First-principles data

NbMo5Pt2 (P-4m2) by PET-OMat-S (machine-learned potential) => formation energy -0.17 eV per atom